Calculated properties

Cu (111), bare, reaction Ru(EtCp)2 → C14H17Ru* + H* (by C-H scission; Ru(EtCp)2 = bis(ethylcyclopentadienyl)ruthenium) at a full inhibitor layer of acetic acid (bound by AcOH → C2H3O2* + ½ H2; 6.7 per nm²), less one molecule per cell,, 1.48 nm² supercell by r2SCAN+rVV10 (remark: an unconfirmed saddle; the inhibitors move aside, over an unknown barrier) => Bader partial charge on the reacting Cu atom in the transition-state structure 0.20 e, Bader partial charge on the reacting C atom in the transition-state structure -0.18 e, Bader partial charge on the reacting H atom in the transition-state structure -0.16 e
Cu2O(100) with 5.6 bridging OH per nm² (a model of copper's native oxide), reaction MoCl5 → MoCl4* + Cl*, 1.43 nm² cell by r2SCAN+rVV10 => Bader partial charge on the reacting Cu atom in the transition-state structure 0.66 e, Bader partial charge on the reacting O atom in the transition-state structure -1.19 e, Bader partial charge on the reacting Mo atom in the transition-state structure 1.93 e, Bader partial charge on the reacting Cl atom in the transition-state structure -0.72 e